Relaxed structures from a DFT study of these cases:
- an As vacancy with added H near the interface of Al2O3 on In-terminated InAs(001)
- an As vacancy near the interface of Al2O3 on In-terminated InAs(001)

They can include metastable forms and reference structures, such as a clean host or a free molecule. Learned potentials proposed many of the starting structures, and made any amorphous part.

A periodic cell (Al62As40H3In48O104, net moment 1 μB), relaxed in r2SCAN:
257
Lattice="12.2171 0 0 0 12.2171 0 -0.1269 -0.2775 28.9809" pbc="T T T"
In 3.288 5.441 0.019
O 10.135 10.03 0.001
In 2.692 0.172 0.328
In 8.944 6.121 0.537
In 6.305 8.737 0.498
In 11.938 9.032 0.473
In 6.163 2.975 0.6
In 9.217 11.846 0.628
As 1.388 4.18 1.436
As 4.444 7.311 1.638
As 1.458 10.565 1.768
As 10.734 1.331 1.903
As 4.412 1.479 1.862
As 10.639 7.397 2.047
As 7.401 10.594 1.983
As 7.555 4.561 2.111
In 0.082 5.795 3.224
In 2.999 8.952 3.2
In 2.866 3.005 3.324
In 9.156 2.916 3.374
In 9.053 9.022 3.374
In 0.026 12.05 3.432
In 5.908 12.148 3.441
In 5.91 6.029 3.474
As 1.5 7.428 4.791
As 1.492 1.408 4.93
As 7.578 1.386 4.884
As 4.413 4.439 4.934
As 10.71 4.425 4.872
As 7.521 7.535 4.927
As 4.447 10.481 4.854
As 10.627 10.529 4.875
In 9.11 5.966 6.347
In 12.161 8.957 6.349
In 6.029 2.913 6.392
In 12.173 2.917 6.435
In 6.02 9.053 6.444
In 9.103 12.035 6.437
In 3.003 12.053 6.409
In 2.96 6.001 6.469
As 4.521 1.371 7.936
As 7.556 4.468 7.895
As 10.61 7.471 7.919
As 1.472 10.502 7.884
H 10.68 11.274 7.914
As 10.56 1.47 7.95
As 1.439 4.444 7.984
As 4.541 7.495 7.974
As 7.526 10.572 7.986
In 3.038 9.07 9.443
In 12.057 11.964 9.367
In 2.96 2.873 9.461
In 9.018 2.978 9.5
In 6.047 5.939 9.498
In 12.069 5.919 9.492
In 9.079 9.005 9.451
In 6.028 12.114 9.53
As 1.495 7.471 10.846
As 1.369 1.329 10.928
As 4.519 4.354 10.992
As 7.578 7.466 11.019
As 10.597 10.515 11.002
As 4.482 10.605 11.046
As 7.547 1.452 11.056
As 10.566 4.395 11.094
In 2.954 5.937 12.396
In 0.034 8.989 12.374
In 9.099 -0.121 12.498
In 2.937 -0.039 12.545
In 6.018 9.004 12.509
In 12.101 2.787 12.56
In 9.093 5.99 12.631
In 6 2.906 12.661
As 4.374 7.496 13.916
As 10.83 7.497 13.918
As 1.434 4.415 13.966
As 1.407 10.571 13.981
As 7.482 10.655 13.95
As 10.649 1.227 14.201
As 4.437 1.381 14.219
As 7.453 4.532 14.205
In 9.205 9.153 15.168
In 8.768 2.596 15.381
In 3.178 3.287 15.534
In 0.005 5.932 15.532
In 2.926 9.135 15.529
In 5.721 6.004 15.646
H 8.232 7.708 15.649
In 12.002 11.67 15.732
In 5.875 11.881 15.725
O 7.188 1.333 16.01
O 4.728 10.086 16.128
O 10.995 9.9 16.27
O 4 5.011 16.518
O 10.887 5.105 16.76
O 6.379 7.545 16.934
O 1.382 6.709 16.993
O 3.769 7.702 17.147
O 1.175 0.071 17.23
Al 5.158 8.765 17.225
O 2.377 2.613 17.347
O 8.303 9.802 17.274
O 8.92 2.666 17.43
O 1.737 9.626 17.484
Al 3.026 6.101 17.591
O 9.742 7.721 17.599
Al 7.95 8.06 17.589
Al 9.792 5.944 17.745
Al 7.249 1.361 17.78
O 11.449 1.783 17.799
O 8.142 5.338 17.812
O 5.999 0.081 17.946
Al 0.918 1.681 17.935
Al 10.728 9.193 17.859
Al 1.321 8.072 18.133
Al 1.845 11.143 18.392
O 8.649 0.461 18.451
Al 8.661 10.954 18.535
Al 8.201 3.785 18.576
O 5.701 9.631 18.614
Al 9.972 1.755 18.716
O 6.71 2.793 18.742
O 10.423 10.667 18.807
O 11.991 8.46 18.92
O 3.414 11.48 18.928
Al 2.927 3.136 18.968
O 2.602 4.875 18.96
Al 5.091 11.242 19.003
O 2.416 7.357 19.315
O 7.561 7.709 19.322
O 5.508 5.134 19.44
O 10.009 5.884 19.489
O 1.585 2.127 19.6
O 9.194 3.047 19.867
Al 6.369 6.513 19.907
O 0.774 11.532 19.885
O 8.03 10.227 19.963
O 4.219 2.645 20.095
Al 5.785 3.547 20.059
Al 6.563 9.168 20.203
Al 11.181 11.518 20.16
O 10.603 0.943 20.314
O 0.224 6.187 20.343
Al 1.936 5.705 20.428
O 5.261 7.832 20.358
O 11.539 3.399 20.484
Al 11.124 5.046 20.541
Al 3.551 7.921 20.548
Al 11.634 7.831 20.573
Al 9.06 6.624 20.843
O 5.539 10.795 20.774
Al 0.827 2.803 21.042
O 9.89 8.169 20.962
O 2.971 9.43 21.239
O 7.457 6.084 21.255
Al 1.53 -0.051 21.417
Al 10.086 2.405 21.37
Al 8.923 9.744 21.439
O 3.091 6.518 21.506
O 10.603 10.543 21.533
O 3.286 0.095 21.626
O 6.688 3.593 21.584
O 1.713 4.234 21.575
O 5.917 1.096 21.666
Al 4.217 1.654 21.65
O 10.111 5.535 21.881
O 7.35 8.817 21.941
Al 4.081 10.662 21.936
O 0.301 8.29 21.969
O 0.824 1.409 22.109
Al 6.593 11.749 22.249
O 8.763 1.688 22.353
O 8.272 11.179 22.353
Al 1.658 9.347 22.516
O 0.842 10.945 22.471
Al 7.067 2.186 22.613
Al 7.083 5.157 22.726
O 3.82 2.714 22.942
O 10.98 2.988 22.934
O 5.276 5.18 23.002
Al 4.031 6.423 22.969
Al 11.419 10.777 23.106
O 4.824 7.935 23.166
O 5.359 10.945 23.182
Al 1.504 4.587 23.357
O 0.133 5.624 23.411
Al 6.536 8.168 23.392
Al 8.978 0.213 23.452
O 10.851 0.23 23.51
O 8.461 4.348 23.523
Al 10.444 4.971 23.591
O 3.015 10.406 23.603
Al 12.069 1.71 23.654
O 7.154 0.591 23.795
Al 0.02 7.44 23.799
O 1.795 8.235 23.844
Al 4.785 3.744 23.922
O 2.844 5.581 24.045
O 7.23 6.631 23.977
O 6.336 2.862 24.189
O 11.497 9.38 24.18
O 1.074 3.15 24.277
O 10.474 6.742 24.297
Al 4.261 11.326 24.456
O 6.578 9.093 24.973
O 8.941 11.352 24.953
O 4.487 0.703 25.063
Al 8.345 3.638 25.128
Al 2.681 9.181 25.069
O 0.641 0.906 25.237
Al 6.491 1.295 25.339
O 10.078 4.152 25.34
Al 7.497 10.481 25.538
O 4.506 4.527 25.556
Al 3.411 5.957 25.727
O 0.376 7.527 25.69
Al 7.329 6.414 25.769
O 3.576 7.757 25.78
O 4.219 10.164 25.787
O 8.18 2.019 25.902
Al 1.318 2.47 25.88
Al 11.998 9.279 25.902
Al 10.461 6.91 26.029
O 1.448 10.154 26.009
O 7.264 4.636 26.161
Al 5.212 8.445 26.178
O 6.456 11.748 26.227
O 11.399 10.926 26.417
Al 0.695 11.786 26.413
O 8.757 7.123 26.492
Al 9.718 11.186 26.55
Al 4.104 1.404 26.641
O 5.85 6.873 26.55
O 5.651 2.254 26.723
O 2.769 2.399 26.75
Al 5.674 4.054 26.777
Al 10.905 4.042 26.873
O 10.746 8.446 26.95
O 8.439 9.976 26.931
O 0.181 3.13 27.022
O 2.297 5.647 27.06
O 11.408 5.723 27.071
Al 5.121 10.987 27.122
Al 0.767 6.603 27.168
Al 8.733 1.795 27.608
O 9.533 0.229 27.703
O 5.519 9.405 27.726
O 4.052 -0.02 27.75
Al 9.106 8.579 27.765
O 10.059 2.912 27.946
O 0.969 0.359 27.995
H 9.092 5.043 28.043
O 5.03 4.267 28.407
O 0.979 7.587 28.543
O 7.557 1.572 28.849
In 11.943 2.041 28.81
O 8.023 7.737 28.935

A periodic cell (Al62As40H3In48O104, net moment 1 μB), relaxed in r2SCAN:
257
Lattice="12.2171 0 0 0 12.2171 0 -0.1269 -0.2775 28.9809" pbc="T T T"
In 3.288 5.434 0.012
O 10.131 10.03 0
In 2.692 0.169 0.32
In 8.945 6.124 0.527
In 6.304 8.734 0.494
In 11.935 9.027 0.464
In 6.165 2.959 0.58
In 9.21 11.853 0.617
As 1.387 4.176 1.432
As 4.44 7.307 1.63
As 4.406 1.478 1.848
As 1.459 10.557 1.753
As 10.739 1.325 1.897
As 10.639 7.391 2.044
As 7.403 10.592 1.974
As 7.548 4.558 2.084
In 0.074 5.779 3.224
In 2.994 8.946 3.19
In 9.17 2.938 3.343
In 2.859 2.999 3.32
In 9.057 9.021 3.364
In 0.043 12.047 3.422
In 5.889 12.136 3.416
In 5.907 6.019 3.461
As 7.55 1.419 4.828
As 1.496 7.421 4.785
As 4.446 10.468 4.845
As 1.491 1.403 4.93
As 4.408 4.436 4.927
As 10.713 4.401 4.888
As 7.516 7.531 4.908
As 10.638 10.527 4.868
In 9.112 5.969 6.318
In 12.155 8.937 6.342
In 9.003 12.007 6.314
In 6.021 2.915 6.392
In 5.995 9.016 6.436
In 3.008 12.052 6.389
In 12.1 2.822 6.492
In 2.938 5.979 6.468
As 4.529 1.36 7.93
As 7.552 4.489 7.876
As 10.612 7.454 7.912
As 1.465 10.505 7.867
As 7.513 10.537 7.946
As 1.418 4.411 7.973
As 4.517 7.477 7.973
As 10.306 1.121 8.223
H 9.412 0.228 9.154
In 3.001 2.906 9.445
In 9.087 9.002 9.432
In 3.037 9.078 9.434
In 8.993 3.042 9.523
In 12.097 5.92 9.485
In 6.055 5.956 9.496
In 0.006 11.98 9.482
In 6.058 12.111 9.517
As 1.507 7.475 10.847
As 1.449 1.387 10.98
As 4.545 4.366 10.999
As 7.594 7.476 11.015
As 10.634 10.503 10.976
As 4.497 10.609 11.032
As 7.538 1.472 11.068
As 10.586 4.415 11.098
In 2.97 5.945 12.392
In 0.03 8.971 12.378
In 6.028 9.01 12.502
In 9.121 12.096 12.462
In 2.976 -0.048 12.569
In 12.102 2.801 12.577
In 9.1 5.998 12.637
In 5.996 2.899 12.681
As 4.391 7.5 13.915
As 10.832 7.496 13.935
As 7.498 10.667 13.93
As 1.445 4.429 13.967
As 1.415 10.564 13.973
As 10.657 1.22 14.192
As 4.445 1.384 14.249
As 7.462 4.533 14.207
In 9.208 9.166 15.166
In 8.781 2.595 15.378
In 3.181 3.297 15.538
In 0.014 5.933 15.539
In 2.938 9.137 15.525
In 5.732 6.006 15.647
H 8.233 7.722 15.65
In 12.018 11.671 15.726
In 5.896 11.878 15.725
O 7.209 1.329 16.009
O 4.743 10.089 16.123
O 11.002 9.908 16.268
O 4.009 5.018 16.521
O 10.897 5.108 16.767
O 6.385 7.545 16.939
O 1.391 6.714 16.994
O 3.775 7.709 17.143
O 1.185 0.077 17.228
Al 5.167 8.768 17.223
O 2.381 2.621 17.347
O 8.304 9.811 17.268
O 8.93 2.672 17.428
O 1.745 9.633 17.482
Al 3.035 6.108 17.594
O 9.749 7.728 17.597
Al 7.958 8.067 17.586
Al 9.8 5.951 17.745
Al 7.261 1.365 17.779
O 11.457 1.787 17.796
O 8.15 5.344 17.813
O 6.012 0.083 17.946
Al 0.926 1.685 17.935
Al 10.74 9.199 17.856
Al 1.332 8.078 18.132
Al 1.855 11.149 18.39
O 8.66 0.467 18.452
Al 8.669 10.959 18.532
Al 8.21 3.79 18.573
O 5.707 9.635 18.613
Al 9.981 1.761 18.715
O 6.719 2.798 18.737
O 10.43 10.669 18.805
O 12 8.464 18.917
O 3.424 11.486 18.926
Al 2.933 3.14 18.968
O 2.609 4.879 18.96
Al 5.101 11.246 19.001
O 2.428 7.361 19.311
O 7.572 7.714 19.319
O 5.515 5.138 19.435
O 10.018 5.893 19.488
O 1.593 2.129 19.601
O 9.201 3.053 19.865
Al 6.378 6.516 19.9
O 0.782 11.536 19.882
O 8.038 10.231 19.96
O 4.228 2.648 20.091
Al 5.793 3.551 20.054
Al 6.571 9.171 20.201
Al 11.189 11.523 20.156
O 10.613 0.949 20.312
O 0.232 6.191 20.342
Al 1.943 5.708 20.427
O 5.27 7.834 20.354
O 11.546 3.405 20.481
Al 11.132 5.052 20.54
Al 3.561 7.925 20.546
Al 11.641 7.835 20.57
Al 9.067 6.629 20.842
O 5.547 10.798 20.772
Al 0.833 2.807 21.04
O 9.898 8.174 20.961
O 2.979 9.433 21.235
O 7.464 6.086 21.25
Al 1.537 -0.047 21.415
Al 10.093 2.41 21.367
Al 8.93 9.748 21.435
O 3.097 6.522 21.504
O 10.61 10.548 21.53
O 3.293 0.098 21.623
Al 4.224 1.657 21.646
O 6.694 3.596 21.58
O 1.72 4.238 21.574
O 5.924 1.1 21.662
O 10.117 5.539 21.879
O 7.358 8.82 21.938
Al 4.088 10.665 21.933
O 0.307 8.294 21.966
O 0.831 1.413 22.108
Al 6.599 11.752 22.245
O 8.77 1.691 22.349
O 8.278 11.183 22.348
Al 1.666 9.351 22.513
O 0.849 10.948 22.469
Al 7.074 2.19 22.61
Al 7.089 5.16 22.721
O 3.826 2.717 22.937
O 10.987 2.991 22.931
O 5.282 5.183 22.998
Al 4.037 6.426 22.966
Al 11.425 10.78 23.103
O 4.83 7.938 23.162
O 5.366 10.949 23.179
Al 8.984 0.217 23.448
Al 1.509 4.591 23.355
O 0.138 5.628 23.408
Al 6.543 8.171 23.388
O 10.857 0.233 23.507
O 8.466 4.35 23.519
Al 10.45 4.975 23.589
O 3.021 10.41 23.599
Al 12.076 1.713 23.652
O 7.16 0.595 23.791
Al 0.025 7.444 23.795
O 1.801 8.239 23.842
Al 4.791 3.747 23.918
O 2.85 5.585 24.041
O 7.237 6.634 23.972
O 6.342 2.865 24.186
O 11.502 9.382 24.175
O 1.079 3.154 24.275
O 10.478 6.745 24.294
Al 4.267 11.33 24.453
O 8.947 11.354 24.946
O 6.584 9.095 24.969
O 4.494 0.708 25.059
Al 8.35 3.64 25.124
Al 2.688 9.184 25.066
O 0.648 0.909 25.232
Al 6.495 1.297 25.334
O 10.082 4.154 25.336
Al 7.501 10.484 25.532
O 4.511 4.528 25.551
Al 3.417 5.959 25.724
O 0.379 7.529 25.685
Al 7.335 6.416 25.764
O 3.581 7.76 25.777
O 4.225 10.167 25.783
O 8.184 2.021 25.898
Al 1.322 2.473 25.879
Al 12.004 9.28 25.898
Al 10.467 6.915 26.025
O 1.455 10.156 26.005
O 7.269 4.638 26.158
Al 5.218 8.447 26.173
O 6.46 11.75 26.221
O 11.405 10.927 26.41
Al 0.7 11.788 26.407
O 5.854 6.873 26.544
O 8.762 7.129 26.484
Al 9.725 11.187 26.542
Al 4.108 1.406 26.638
O 5.657 2.256 26.723
O 2.774 2.402 26.747
Al 5.679 4.057 26.772
Al 10.907 4.045 26.872
O 10.751 8.45 26.948
O 8.444 9.981 26.926
O 0.181 3.129 27.019
O 2.3 5.647 27.053
O 11.412 5.725 27.066
Al 5.127 10.989 27.118
Al 0.772 6.603 27.163
Al 8.741 1.793 27.601
O 4.056 -0.019 27.744
O 9.549 0.233 27.694
O 5.524 9.406 27.721
Al 9.107 8.583 27.761
O 10.059 2.916 27.945
O 0.971 0.361 27.989
H 9.105 5.053 28.032
O 5.033 4.266 28.401
O 0.982 7.586 28.538
O 7.566 1.55 28.843
In 11.944 2.039 28.806
O 8.022 7.737 28.925

A periodic cell (Al62As40H3In48O104, net moment 1 μB), relaxed in r2SCAN:
257
Lattice="12.2171 0 0 0 12.2171 0 -0.1269 -0.2775 28.9809" pbc="T T T"
In 3.296 5.419 0.005
O 10.128 10.029 0.004
In 2.692 0.163 0.318
In 11.938 9.03 0.449
In 8.942 6.104 0.509
In 6.305 8.721 0.491
In 6.176 2.95 0.576
In 9.198 11.852 0.611
As 1.394 4.163 1.416
As 4.443 7.294 1.621
As 4.421 1.466 1.837
As 1.459 10.555 1.751
As 10.736 1.316 1.887
As 10.649 7.372 2.009
As 7.401 10.581 1.972
As 7.557 4.546 2.087
In 0.091 5.782 3.196
In 3.004 8.942 3.173
In 9.172 2.914 3.338
In 2.883 2.997 3.291
In 9.063 8.992 3.331
In 0.027 12.037 3.412
In 5.894 12.129 3.417
In 5.916 6.017 3.451
As 7.556 1.406 4.837
As 1.505 7.416 4.761
As 4.444 10.467 4.842
As 10.632 10.496 4.844
As 1.519 1.394 4.888
As 4.414 4.433 4.911
As 10.713 4.419 4.852
As 7.525 7.525 4.904
In 9.131 5.975 6.321
In 12.164 8.924 6.318
In 9.006 11.974 6.3
In 0.018 2.945 6.373
In 5.993 2.886 6.377
In 2.959 5.994 6.444
In 6.029 9.046 6.423
In 2.994 12.033 6.393
As 10.812 1.139 7.7
As 7.514 4.497 7.85
As 4.501 1.357 7.926
As 4.53 7.501 7.945
As 10.608 7.472 7.903
As 1.464 10.474 7.868
As 1.448 4.444 7.977
As 7.539 10.565 7.971
H 9.953 1.998 8.628
In 9.073 8.986 9.445
In 3.035 9.059 9.437
In 2.982 2.89 9.459
In 12.078 5.936 9.464
In 6.014 5.975 9.496
In -0.005 11.949 9.472
In 6.011 12.098 9.501
In 8.71 3.275 9.794
As 1.495 7.467 10.848
As 1.417 1.374 10.973
As 4.531 4.36 11.003
As 7.581 7.465 11.019
As 10.603 10.523 10.963
As 4.483 10.597 11.036
As 7.497 1.406 11.108
As 10.607 4.429 11.122
In 2.957 5.942 12.406
In 0.036 9.002 12.365
In 6.015 9.001 12.509
In 9.142 12.092 12.519
In 2.959 -0.051 12.568
In 12.093 2.769 12.611
In 5.972 2.909 12.717
In 9.094 6.013 12.667
As 4.381 7.495 13.925
As 10.84 7.52 13.924
As 7.486 10.66 13.939
As 1.431 4.424 13.974
As 1.408 10.57 13.986
As 10.654 1.22 14.241
As 7.455 4.541 14.223
As 4.426 1.375 14.256
In 9.205 9.164 15.176
In 8.767 2.603 15.393
In 0.004 5.944 15.539
In 2.925 9.127 15.532
In 3.17 3.298 15.551
In 5.711 6 15.668
H 8.239 7.713 15.651
In 5.886 11.874 15.737
In 12.01 11.65 15.755
O 7.194 1.33 16.02
O 4.727 10.086 16.133
O 11.002 9.878 16.283
O 3.991 5.011 16.543
O 10.864 5.116 16.744
O 6.381 7.553 16.937
O 1.377 6.707 17.007
O 1.183 0.068 17.246
O 3.77 7.699 17.152
Al 5.155 8.766 17.23
O 8.293 9.815 17.272
O 2.373 2.612 17.358
O 8.923 2.667 17.442
O 1.739 9.626 17.496
Al 3.021 6.103 17.613
O 9.732 7.724 17.614
Al 7.945 8.074 17.597
Al 9.78 5.946 17.747
Al 7.254 1.36 17.789
O 11.453 1.785 17.808
O 8.132 5.335 17.83
Al 0.92 1.677 17.947
Al 10.733 9.185 17.873
O 6.007 0.076 17.958
Al 1.322 8.072 18.142
Al 1.852 11.14 18.406
O 8.654 0.462 18.461
Al 8.663 10.956 18.54
Al 8.202 3.781 18.59
O 5.699 9.627 18.621
Al 9.976 1.755 18.725
O 6.712 2.79 18.751
O 10.424 10.663 18.812
O 11.993 8.454 18.933
O 3.42 11.479 18.943
Al 2.927 3.131 18.977
O 2.597 4.868 18.974
Al 5.096 11.239 19.012
O 2.423 7.349 19.316
O 7.559 7.71 19.326
O 5.502 5.131 19.448
O 10.014 5.881 19.489
O 1.59 2.117 19.612
O 9.198 3.046 19.878
Al 6.371 6.508 19.905
O 0.776 11.525 19.895
O 8.033 10.221 19.964
O 4.221 2.639 20.1
Al 5.783 3.544 20.064
Al 6.565 9.162 20.208
Al 11.184 11.514 20.165
O 10.607 0.939 20.321
O 0.226 6.18 20.35
Al 1.936 5.696 20.439
O 5.263 7.825 20.364
O 11.545 3.393 20.486
Al 11.127 5.039 20.54
Al 11.636 7.822 20.582
Al 3.554 7.915 20.551
Al 9.065 6.616 20.846
O 5.544 10.789 20.781
Al 0.83 2.796 21.05
O 9.892 8.163 20.967
O 2.973 9.424 21.242
O 7.461 6.077 21.253
Al 1.533 -0.058 21.425
Al 10.091 2.401 21.376
Al 8.925 9.738 21.44
O 3.09 6.516 21.512
O 10.606 10.536 21.537
O 3.29 0.088 21.635
O 6.689 3.588 21.587
O 1.716 4.227 21.583
O 5.92 1.09 21.668
Al 4.22 1.647 21.653
O 10.116 5.529 21.882
O 7.353 8.812 21.944
Al 4.084 10.654 21.94
O 0.304 8.281 21.976
O 0.828 1.402 22.116
Al 6.595 11.742 22.25
O 8.767 1.684 22.357
O 8.275 11.175 22.35
Al 1.662 9.34 22.521
O 0.846 10.937 22.479
Al 7.07 2.18 22.614
Al 7.087 5.151 22.724
O 3.823 2.708 22.944
O 10.986 2.981 22.937
O 5.28 5.175 23.003
Al 4.035 6.418 22.971
Al 11.421 10.77 23.11
O 4.826 7.93 23.171
O 5.364 10.938 23.186
Al 1.507 4.582 23.362
O 0.135 5.618 23.415
Al 6.54 8.162 23.392
Al 8.981 0.208 23.451
O 10.854 0.224 23.512
O 8.466 4.342 23.52
Al 10.449 4.967 23.593
O 3.019 10.4 23.605
Al 12.074 1.703 23.658
O 7.157 0.584 23.796
Al 0.021 7.434 23.798
O 1.799 8.228 23.849
Al 4.79 3.738 23.921
O 2.848 5.575 24.046
O 7.236 6.626 23.974
O 6.34 2.856 24.19
O 11.498 9.371 24.181
O 1.079 3.144 24.279
O 10.475 6.736 24.297
Al 4.264 11.322 24.458
O 8.946 11.342 24.947
O 6.584 9.085 24.973
O 4.493 0.7 25.063
Al 8.352 3.632 25.124
Al 2.689 9.174 25.07
O 0.65 0.898 25.233
Al 6.495 1.288 25.338
O 10.083 4.146 25.338
Al 7.501 10.475 25.535
O 4.511 4.519 25.555
Al 3.416 5.95 25.726
O 0.372 7.516 25.688
Al 7.338 6.41 25.766
O 3.582 7.75 25.783
O 4.225 10.158 25.787
O 8.186 2.013 25.899
Al 1.325 2.462 25.88
Al 12.005 9.27 25.901
Al 10.47 6.908 26.029
O 1.455 10.144 26.008
O 7.271 4.631 26.155
Al 5.219 8.437 26.176
O 6.461 11.741 26.225
O 11.406 10.917 26.41
Al 0.701 11.776 26.406
O 5.858 6.865 26.548
O 8.764 7.123 26.488
Al 9.726 11.177 26.541
Al 4.11 1.399 26.642
O 5.66 2.247 26.728
O 2.776 2.395 26.751
Al 5.684 4.049 26.771
Al 10.909 4.037 26.872
O 8.444 9.973 26.929
O 0.182 3.122 27.016
O 10.754 8.443 26.958
O 2.298 5.635 27.052
O 11.41 5.717 27.076
Al 5.127 10.98 27.121
Al 0.773 6.593 27.166
Al 8.747 1.785 27.6
O 4.058 -0.027 27.746
O 9.555 0.226 27.689
O 5.526 9.397 27.722
Al 9.108 8.577 27.766
O 10.063 2.909 27.948
O 0.974 0.351 27.984
H 9.075 5.032 28.01
O 5.045 4.258 28.403
O 0.99 7.587 28.533
O 7.576 1.533 28.845
In 11.951 2.028 28.801
O 8.026 7.728 28.931
